Simulation summary

formula; system; method; remark; result
atomic Cl adsorbed on Si-terminated Mo3Si(110) precovered with 11.8 N per nm²; 1.35 nm² cell; rev-vdW-DF2; "this method missed its lab check on clean surfaces; the surface itself rearranges; the layer rearranges into a higher form than its reference, and a lower one may exist; the layer has a lower arrangement that the search missed; may include a further rebuilding of the surface"; "adsorption energy (negative values indicate binding) -4.46 eV; coverage-induced change in adsorption energy from the clean surface (positive if weaker) -1.11 eV"
N2 at the mono-Cl-terminated Si(111) surface, one Cl per topmost Si; adsorbed as the whole molecule, 0.87 per square nanometre; HSE06-D3//r2SCAN+rVV10; not checked against measurements; E_ads (negative for stable adsorption) -0.10 eV
Ru(CO)4 adsorbed on Ru/Si-terminated CsCl-type RuSi(110) precovered with 3.1 N(CH3)2 per nm²; 0.97 nm² cell; r2SCAN+rVV10//rev-vdW-DF2; "the same calculation in rev-vdW-DF2 missed its lab check on clean surfaces; the surface itself rearranges"; adsorption energy (negative values indicate binding) -3.81 eV
InMe3 adsorbed on bare zinc-blende ZnS(110); adsorbed as the whole molecule, 0.82 per square nanometre; r2SCAN+rVV10; this method missed its lab check; E_ads (negative for stable adsorption) -1.14 eV
HCHO adsorbed on Ru(0001) precovered with 11.8 O per nm²; 1.02 nm² cell; RPBE//rev-vdW-DF2; the same calculation in rev-vdW-DF2 missed its lab check on clean surfaces; "adsorption energy (negative values indicate binding) 0.46 eV; coverage-induced change in adsorption energy from the clean surface (positive if weaker) 1.04 eV"
OH adsorbed on GaAs(100)-(2×2), ending in As dimers with one H each; coverage 0.78 per nm², intact; rev-vdW-DF2//r2SCAN+rVV10; "not checked against measurements; at best metastable, as a reacted form is lower in r2SCAN+rVV10; a bond of the surface opens"; E_ads (negative for stable adsorption) -2.51 eV
HCOOH/Si0.5Ge0.5(100) adsorption system, clean p(2×2) substrate with buckled dimers; adsorbed as the whole molecule, 0.82 per square nanometre; ωB97M-V//r2SCAN+rVV10; "the same calculation in r2SCAN+rVV10 missed its lab check; one random arrangement of the alloy"; E_ads (negative for stable adsorption) -1.24 eV
SiMe3Cl adsorbed on β-Si3N4(10-10) with 4.5 NH2 and 4.5 NH per nm²; coverage 0.76 per nm², intact; HSE06-D3//r2SCAN+rVV10; not checked against measurements; E_ads (negative for stable adsorption) -0.73 eV
Zr(NMe2)4 adsorbed on bare Cu2O(111); adsorbed as the whole molecule, 0.81 per square nanometre; rev-vdW-DF2//r2SCAN+rVV10; not checked against measurements; E_ads (negative for stable adsorption) -3.47 eV
C2H4 adsorbed on fluorinated bixbyite Y2O3(111), with 3.1 bridging F per nm²; coverage 0.52 per nm², intact; HSE06-D3//r2SCAN+rVV10; not checked against measurements; E_ads (negative for stable adsorption) -0.63 eV
(3,3-dimethyl-1-butyne)dicobalt hexacarbonyl on the bare Ta(110) surface; adsorbed as the whole molecule, 0.81 per square nanometre; rev-vdW-DF2; "the same calculation in r2SCAN+rVV10 missed its lab check; partly dissociated, with a bond stretched by over 18%; at best metastable, as a reacted form is lower in r2SCAN+rVV10"; E_ads (negative for stable adsorption) -10.53 eV
AlCpCl2 adsorbed on Al/Ru-terminated RuAl(110); -; rev-vdW-DF2; "this method missed its lab check; an adsorbate's ring lies on the surface, and has nearly left its metal"; "adsorption energy (negative values indicate binding) -3.45 eV; E_form using solid Al and CH4, HCl and H2 gases as references 0.20 eV"
MoH2Cp2 adsorbed on Mo(110) precovered with 10.3 CO per nm²; 1.75 nm² surface supercell; rev-vdW-DF2; "this method missed its lab check on clean surfaces; an adsorbate's ring lies on the surface, and has nearly left its metal; an adsorbed state may be short-lived"; adsorption energy (negative values indicate binding) -2.22 eV
CH3N(CH3)CH2CH2NCH2/CoSi2(110) with mixed Co/Si termination; -; RPBE//rev-vdW-DF2; the same calculation in rev-vdW-DF2 missed its lab check; "adsorption energy (negative values indicate binding) -1.02 eV; formation energy referenced to gas-phase CH4, NH3 and H2 6.19 eV"
EtSH adsorbed on fluorinated α-Al2O3(0001), with 5.1 terminal F and 5.1 bridging F per nm²; adsorbed as the whole molecule, 0.73 per square nanometre; ωB97M-V//r2SCAN+rVV10; not checked against measurements; E_ads (negative for stable adsorption) -1.00 eV
Hf(NMe2)4 adsorbed on bare diamond(100), with symmetric dimers (2×1); adsorbed as the whole molecule, 0.99 per square nanometre; ωB97M-V//r2SCAN+rVV10; "the same calculation in r2SCAN+rVV10 missed its lab check; partly dissociated, with a bond stretched by over 18%; at best metastable, as a reacted form is lower in r2SCAN+rVV10"; E_ads (negative for stable adsorption) -3.56 eV